According to hybrid DFT (HSE06), C54-titanium disilicide (-2.4% biaxial strain in the (001) plane) (remark: without LO-TO splitting) has an ω_max(Γ) of 451 cm^-1. According to r2SCAN+D4, InGaAlAs3 in Pmm2 has a calculated electronic band gap of 0.97 eV. At the hybrid DFT (HSE06) level, YInS2 in R3m shows a formation energy from the elements of -1.54 eV atom⁻¹. At the SevenNet-l3i5 (machine-learned potential) level, Si5CGe4 in R3m, no. 160 (-3% uniaxial strain along [0001]) shows a strain energy of 7.973 meV atom⁻¹ and a stress along the uniaxial loading direction (positive for tension) of -4.274 GPa. At the hybrid DFT (HSE06) level, Ba2MnZn2As2O2 in I4/mmm, no. 139 (-0.5% biaxial strain in the (001) plane) shows a calculated electronic band gap of 0.00 eV. At the MACE-MPA-0 (machine-learned potential) level, Li4Sr3SnSiN6 in Cm, no. 8 shows a Voigt–Reuss–Hill shear modulus of 41.87 GPa, a Hill Young's modulus EH of 105.8 GPa, a Voigt-Reuss-Hill Poisson ratio ν_VRH of 0.264, a longitudinal wave speed cL in a polycrystal of 5.559 km s⁻¹, an aggregate shear-wave velocity VS of 3.148 km s⁻¹ and a Debye temperature ΘD from the average sound velocity of 436.0 K. According to DFT (LDA), In2Al2P3As in Cmm2, no. 35 has a calculated electronic band gap of 1.19 eV. At the vdW-DF-cx level, Pt2FePd5 in I4/mmm, no. 139 shows a DOS within ~0.4 eV of EF of 1.272 states/eV per atom, a spin polarisation near the Fermi level of -23.56 % and a largest on-site spin moment of 3.298 μB.